[harmonic transition-state theory on r²SCAN+rVV10//rev-vdW-DF2] the reaction SiBr3CH3* → SiBr2CH3* + Br* on Si-terminated C54-TiSi2(111) (remark: the same calculation in rev-vdW-DF2 missed its lab check on barriers): log10 of the forward rate constant in s⁻¹ (200 °C) = 6.3, log10 of the forward rate constant in s⁻¹ (300 °C) = 7.4, log10 of the forward rate constant in s⁻¹ (400 °C) = 8.2, log10 of the backward rate constant in s⁻¹ (300 °C, per site at unit coverages) = 1.5, log10 of the reaction probability per collision from the gas (300 °C) = -5.7
[harmonic transition-state theory on optB88-vdW//rev-vdW-DF2] elementary step cyclo[CH(O)CH2CH2CHCHCH2CH2CH]* + O* -> cyclo[CCH2CH2CHCH(O)CH2CH2CH]* + OH* on the Ir(211) surface (remark: the same calculation in rev-vdW-DF2 missed its lab check on barriers; a lower path, on which other bonds change too, may exist): log10 of the forward rate constant in s⁻¹ (200 °C, per site at unit coverages) = -3.4, log10 of the forward rate constant in s⁻¹ (300 °C, per site at unit coverages) = -0.3, log10 of the forward rate constant in s⁻¹ (400 °C, per site at unit coverages) = 1.9, log10 of the backward rate constant in s⁻¹ (300 °C, per site at unit coverages) = -3.3
[harmonic transition-state theory on r²SCAN+rVV10//rev-vdW-DF2] reaction Ru(Me-amd)(CO)* → Ru(Me-amd)* + CO* on Ru(10-15), Me-amd: N,N'-dimethylacetamidinate (remark: the same calculation in rev-vdW-DF2 missed its lab check on barriers): log10 of the forward rate constant in s⁻¹ (200 °C) = 10.7, log10 of the forward rate constant in s⁻¹ (300 °C) = 11.1, log10 of the forward rate constant in s⁻¹ (400 °C) = 11.4, log10 of the backward rate constant in s⁻¹ (300 °C, per site at unit coverages) = 9.5
[harmonic transition-state theory on RPBE//rev-vdW-DF2] CH3OH* → CH2OH* + H* on Rh(111) already carrying 9.9 × 10¹⁴ CO/cm², 1.01 nm² cell (remark: the barrier may be too high, as the path starts above the reactants' lowest state; the reactant is unbound in this method, so this means little): log10 of the forward rate constant in s⁻¹ (200 °C) = 5.0, log10 of the forward rate constant in s⁻¹ (300 °C) = 6.4, log10 of the forward rate constant in s⁻¹ (400 °C) = 7.4
[harmonic transition-state theory on r²SCAN+rVV10//rev-vdW-DF2] the reaction OSiO* → SiO* + O* on Si-terminated PtSi(011) (axes b < a < c) (remark: the same calculation in rev-vdW-DF2 missed its lab check on barriers): log10 of the forward rate constant in s⁻¹ (200 °C) = -6.5, log10 of the forward rate constant in s⁻¹ (300 °C) = -3.1, log10 of the forward rate constant in s⁻¹ (400 °C) = -0.7
[harmonic transition-state theory on rev-vdW-DF2] CH2CH(CH2)O* fragmentation step giving CH2CHO* + CH2* on an Mo(110) slab (remark: this method missed its lab check on barriers): log10 of the forward rate constant in s⁻¹ (200 °C) = 8.9, log10 of the forward rate constant in s⁻¹ (300 °C) = 9.7, log10 of the forward rate constant in s⁻¹ (400 °C) = 10.2, log10 of the backward rate constant in s⁻¹ (300 °C, per site at unit coverages) = 4.3
[harmonic transition-state theory on rev-vdW-DF2] reaction Ru(dmbd)(CO)* → Ru(dmbd)* + CO* on Al-terminated RuAl(100), dmbd: 2,3-dimethylbutadiene (remark: this method missed its lab check on barriers): log10 of the forward rate constant in s⁻¹ (200 °C) = -7.3, log10 of the forward rate constant in s⁻¹ (300 °C) = -3.8, log10 of the forward rate constant in s⁻¹ (400 °C) = -1.2, log10 of the backward rate constant in s⁻¹ (300 °C, per site at unit coverages) = 8.5
[harmonic transition-state theory on rev-vdW-DF2] reaction HCl* → Cl* + H* on Si-terminated tetragonal MoSi2(112) precovered with 4.8 Si per nm², 1.24 nm² cell (remark: this method missed its lab check on clean surfaces' barriers): log10 of the forward rate constant in s⁻¹ (200 °C) = 10.6, log10 of the forward rate constant in s⁻¹ (300 °C) = 10.8, log10 of the forward rate constant in s⁻¹ (400 °C) = 10.9, log10 of the reaction probability per collision from the gas (300 °C) = -0.5
[harmonic transition-state theory on RPBE//rev-vdW-DF2] the reaction Al(CH3)2ClF* → Al(CH3)2Cl* + F* on Al-terminated Al3Ti(110): log10 of the forward rate constant in s⁻¹ (200 °C) = 0.9, log10 of the forward rate constant in s⁻¹ (300 °C) = 3.1, log10 of the forward rate constant in s⁻¹ (400 °C) = 4.6
[harmonic transition-state theory on rev-vdW-DF2] CHC(ads) → CH(ads) + C(ads) on mixed-terminated (Al/Rh) RhAl(110) (remark: this method missed its lab check on barriers): log10 of the forward rate constant in s⁻¹ (200 °C) = -10.0, log10 of the forward rate constant in s⁻¹ (300 °C) = -6.0, log10 of the forward rate constant in s⁻¹ (400 °C) = -3.2, log10 of the backward rate constant in s⁻¹ (300 °C, per site at unit coverages) = 7.2
[harmonic transition-state theory on r²SCAN+rVV10//rev-vdW-DF2] reaction cyclo[CCCHCHCH]* → CHCHCHCC* on Ni-terminated δ-Ni2Si(100) (axes b < a < c) (remark: the same calculation in rev-vdW-DF2 missed its lab check on barriers): log10 of the forward rate constant in s⁻¹ (200 °C) = -0.5, log10 of the forward rate constant in s⁻¹ (300 °C) = 1.9, log10 of the forward rate constant in s⁻¹ (400 °C) = 3.6, log10 of the backward rate constant in s⁻¹ (300 °C) = 7.3
[harmonic transition-state theory on optB88-vdW//rev-vdW-DF2] Al(CH3)Cl2* fragmentation step giving AlCl2* + CH3* on an Cu(111) slab (remark: the same calculation in rev-vdW-DF2 missed its lab check on barriers): log10 of the forward rate constant in s⁻¹ (200 °C) = 4.5, log10 of the forward rate constant in s⁻¹ (300 °C) = 5.9, log10 of the forward rate constant in s⁻¹ (400 °C) = 6.9, log10 of the backward rate constant in s⁻¹ (300 °C, per site at unit coverages) = 10.8, log10 of the reaction probability per collision from the gas (300 °C) = -0.6